formula, space group, theory, max. atomic spin moment ms [Bohr magnetons]
KPtFeF5, #74, r²SCAN, 3.710